Q: What does PBEsol give for LiO (space group P42/mnm) (at 12 GPa)?
A: The minimum optical phonon frequency ω_min at the Γ point (imaginary modes negative) is -108.1 cm⁻¹, the mean clamped-ion dielectric constant is 2.839, the long-wavelength index of refraction (isotropic average) is 1.685 and the refractive index difference ne − no is -0.173.

Q: What does PBEsol give for AuCuHgSiS4 (space group I-4)?
A: The minimum optical phonon frequency ω_min at the Γ point (imaginary modes negative) is 12.35 cm⁻¹.

Task: estimate the r2SCAN result for KCuF₂ (space group I4̄2d, #122).
Answer: minimum optical phonon frequency ω_min at the Γ point (imaginary modes negative) -197.1 cm⁻¹

Q: What does EAM (force field) give for cubic ZrPt₃?
A: The minimum optical phonon frequency ω_min at the Γ point (imaginary modes negative) is 69.75 cm⁻¹.

Q: What does r2SCAN give for BaSr₂CaTe₄ (space group Cmmm, #65)?
A: The minimum optical phonon frequency ω_min at the Γ point (imaginary modes negative) is 49.22 cm⁻¹, the mean clamped-ion dielectric constant is 5.495 and the long-wavelength index of refraction (isotropic average) is 2.344.

Task: estimate the HSE06 result for Zn₂SSe (space group P4̄m2, #115).
Answer: minimum optical phonon frequency ω_min at the Γ point (imaginary modes negative) 64.41 cm⁻¹

Task: estimate the PBEsol result for Sc₂InN₃ (space group Cmcm, #63).
Answer: minimum optical phonon frequency ω_min at the Γ point (imaginary modes negative) 119.4 cm⁻¹, mean κ_lat (T = 300 K) 13.01 W m⁻¹ K⁻¹ and mean κ_lat of the monoisotopic crystal at T = 300 K 13.02 W m⁻¹ K⁻¹

Task: estimate the HISS result for ZrCdGa₂ (space group P4/mmm, #123) (under 1.5 GPa pressure).
Answer: minimum optical phonon frequency ω_min at the Γ point (imaginary modes negative) 119.4 cm⁻¹

Q: What does r2SCAN give for HfAlC₂ (space group P4/mmm, #123) (uniaxial strain ε = +2.4% along [001])?
A: The minimum optical phonon frequency ω_min at the Γ point (imaginary modes negative) is 136.8 cm⁻¹.

Q: What does PET-OMat-S+D3(BJ) (machine-learned potential) give for MgZnSiO₄ (space group Imma, #74)?
A: The minimum optical phonon frequency ω_min at the Γ point (imaginary modes negative) is 163.2 cm⁻¹, the mean κ_lat (T = 300 K) is 13.82 W m⁻¹ K⁻¹ and the mean κ_lat of the monoisotopic crystal at T = 300 K is 14.19 W m⁻¹ K⁻¹.

Task: estimate the PBEsol result for lithium aluminum ditelluride (LiAlTe₂) (space group I4̄2d, #122).
Answer: minimum optical phonon frequency ω_min at the Γ point (imaginary modes negative) 46.26 cm⁻¹, mean clamped-ion dielectric constant 6.287, long-wavelength index of refraction (isotropic average) 2.507 and refractive index difference ne − no 0.067

Q: What does PBEsol give for Ti₂Zn (space group P6₃/mmc, #194)?
A: The minimum optical phonon frequency ω_min at the Γ point (imaginary modes negative) is 43.67 cm⁻¹.